rhombohedral Ca$_{2}$PCl [R-3m] / optB88-vdW (remark: doubtful) / electron effective mass m* 0.37 m0
Mg5S4Se [I4/mmm] / r2SCAN+rVV10 (remark: doubtful) / electron effective mass m* 0.35 m0
Ag2B2SSe3 [C2] / PBEsol / electron effective mass m* 0.29 m0
orthorhombic Sc$_{2}$S$_{2}$Se [Immm] / TASK / electron effective mass m* 0.57 m0